DFT results

At the PET-OMat-S (machine-learned potential) level, GeNbSiTi (Cm) shows a bulk modulus of 128 GPa.